Cu11O26As6 in P-1
functional: Boltzmann equation in r2SCAN+U
proportion of κ_lat due to intermode phonon tunnelling at room temperature (Boltzmann transport, r²SCAN+U): 30.98 %
mean relative phonon linewidth at room temperature (BTE, r2SCAN+U): 3.93 %

CrHf2O6 in P-1
functional: Boltzmann equation in r2SCAN+U
proportion of κ_lat due to intermode phonon tunnelling at room temperature (Boltzmann transport, r²SCAN+U): 3.22 %
mean relative phonon linewidth at room temperature (BTE, r2SCAN+U): 1.86 %

SrZnMnP2O8 in P-1
functional: Boltzmann equation in r2SCAN+U
proportion of κ_lat due to intermode phonon tunnelling at room temperature (Boltzmann transport, r²SCAN+U): 17.12 %
mean relative phonon linewidth at room temperature (BTE, r2SCAN+U): 2.99 %

SrZnCrP2O8 in P-1
functional: Boltzmann equation in r2SCAN+U
proportion of κ_lat due to intermode phonon tunnelling at room temperature (Boltzmann transport, r²SCAN+U): 21.44 %
mean relative phonon linewidth at room temperature (BTE, r2SCAN+U): 3.09 %